formula	case	functional	remark	E_B, positive when bound, relative to interstitial F 4.0 Å deep in amorphous HfO₂, E_F = E_VBM of amorphous InGa₃Zn₂O₈ [eV]	E_b(F) referenced to F interstitial 4.0 Å inside a-HfO₂, bound > 0, E_F = midgap of a-InGa₃Zn₂O₈ [eV]	E_bind (> 0 if bound) relative to interstitial F 4.0 Å into amorphous HfO₂, E_F at CBM (a-InGa₃Zn₂O₈) [eV]
defect complex of an oxygen vacancy and an added fluorine atom near the a-HfO₂/a-InGa₃Zn₂O₈ heterointerface	within non-crystalline HfO₂, 2.0 Å from interface no. 1	HSE06	one site in one model; includes a wider rearrangement of the stack; a lower structure may be missing; not checked against measurements	-2.65	0.21	0.39